Calculated properties

crystal  case  theory  remark  result
H₃O⁺-mediated hydrolytic rupture of the Ti–N bond of the oxidized titanium nitride surface model TiF₃-NHTi(OH)₃ in aqueous acid  3 further explicit waters, etchant at 1 mol/L, hydrolysis  r2SCAN-D4/SMD//B3LYP-D4  this method missed its lab check; the change with temperature is unreliable; the metal has fewer neighbors than in many solids, so may react far more easily than its film; the metal may hold too few waters; ωB97M-V's barriers on metals are below measured ones; forms with a further bridge, which can be much lower, were left out  log10 of the Eyring rate per bond in s⁻¹ (80 °C, 1 mol/L of etchant) 8.2; log10 of the Eyring rate per bond in s⁻¹ (160 °C, 1 mol/L of etchant) 9.1
Si nitride Si-N bond cleavage by OH⁻ (Si(NH₂)₃-NH₂ cluster, aqueous phase)  2 further explicit waters, etchant at 1 mol/L, associative path  r2SCAN-D4/SMD//B3LYP-D4  this method missed its lab check; the change with temperature is unreliable; ωB97M-V's Si-N barriers are far below those from measured etch rates  log10 of the Eyring rate per bond in s⁻¹ (80 °C, 1 mol/L of etchant) 1.3
cleavage of the Si(OH)F-Si back bond (the Si-Si bond) by aqueous HF₂⁻ and NH₄⁺ on an edge of a ten-atom Si cluster capped with H, representing a Si(100) face  3 further explicit waters, etchant at 1 mol/L, its parts already together, associative path  LC-ωPBE-D3(BJ)/SMD//B3LYP-D4  this method missed its lab check; the change with temperature is unreliable  log10 of the Eyring rate per bond in s⁻¹ (80 °C, 1 mol/L of preassociated etchant) 1.4
Ge-N scission by HF at an oxidized Ge nitride surface (aqueous, cluster model GeF₃-NHGe(OH)₃)  3 further explicit waters, etchant at 1 mol/L, associative path  r2SCAN-D4/SMD//B3LYP-D4  this method missed its lab check; the change with temperature is unreliable  log10 of the Eyring rate per bond in s⁻¹ (80 °C, 1 mol/L of etchant) 4.7